HfZrO4 in Pc, N on O's site next to Ta on Hf's site, polar orthorhombic phase, Hf and Zr in alternate (001) planes, charge -1, spin 1/2, on the O site with 2 Hf and 2 Zr at a mean 2.19 Å, about C1 symmetry, nucleus: Ta with 1 N at 2.03 Å and 6 O at 2.06 to 2.35 Å, part of the defect and with the most spin; PBEsol on HSE06 geometries (remark: transition-metal guests' couplings missed their lab check; much of the isotropic part may be the PAW potential's error; the PAW potential made test molecules' isotropic parts too large; the orbital term is left out, and may be large; the isotropic part lacks core polarization); isotropic hyperfine interaction parameter for tantalum-181: -193 MHz
4H-silicon carbide, Ta dopant on a Si site, 4H polytype, charge 0, spin 1/2, on the quasi-cubic site of Si, about C1 symmetry, nucleus: Ta with 5 C at 2.02 to 2.92 Å, part of the defect and with the most spin; DD-PBE0 on HSE06 geometries (remark: transition-metal guests' couplings missed their lab check; not fully relaxed; much of the isotropic part may be the PAW potential's error; the PAW potential made test molecules' isotropic parts too large; the orbital term is left out, and may be large; the isotropic part lacks core polarization); isotropic hyperfine interaction parameter for tantalum-181: -253 MHz
HfO2 in Pca21, Ta on Hf's site, charge 0, spin 1/2, about C1 symmetry, nucleus: Ta with 7 O at 2.02 to 2.25 Å, part of the defect and with the most spin; DD-PBE0 on HSE06 geometries (remark: transition-metal guests' couplings missed their lab check; much of the isotropic part may be the PAW potential's error; the PAW potential made test molecules' isotropic parts too large; the electron may be partly the host's own; the orbital term is left out, and may be large; the isotropic part lacks core polarization); isotropic hyperfine interaction parameter for tantalum-181: -549 MHz